Computed values

Crystal & Case & Method & Remark & Calculated band gap (counting any defect levels) [eV] \\
\hline
t-HfO$_{2}$ (P42/nmc) co-doped on the anion sublattice with 1.56% N and 1.56% H & stress-free, Hf32O62NH cell & r²SCAN & not checked against measurements & 4.56 \\